Calculated properties

DFT (PBEsol) predicts that Pt3Al4 (C2/m) (on the lattice of Ni3Al4) has a mean density of states in a window of roughly ±0.2 eV centred on EF of 0.305 states/eV per atom.
optB88-vdW predicts that TaNbCN (P3m1) ((0001) biaxial strain, ε = +2.4%) has a mean density of states in a window of roughly ±0.2 eV centred on EF of 0.649 states/eV per atom.
DFT (PBEsol) predicts that AgCu2Al3 intermetallic (P2/m) has a mean density of states in a window of roughly ±0.2 eV centred on EF of 0.314 states/eV per atom.
PBE+D3(BJ) predicts that indium monoselenide (P63/mmc) has a mean density of states in a window of roughly ±0.2 eV centred on EF of 0.323 states/eV per atom, an average Fermi velocity of 7.825 10⁵ m/s, a shear modulus (VRH average) of 25.49 GPa, an aggregate Young's modulus Y (VRH) of 66.12 GPa, a ΔE relative to R3m of 54.02 meV/atom and a Poisson's ratio νH in the Hill approximation of 0.297.